Simulation summary

CdIn2GeAs4 [I-4, #82]
functional: r²SCAN
volumetric mass density: 5.51 g/cm3
energy above the convex hull of competing phases: 20 meV atom⁻¹
cohesive energy: 2.90 eV/atom
DOS(EF): 0.00 per eV per atom

CaBi2O5 (calcium bismuth oxide) [Pbca, #61]
functional: r²SCAN
volumetric mass density: 7.27 g/cm3
energy above the convex hull of competing phases: 8 meV atom⁻¹
cohesive energy: 4.28 eV/atom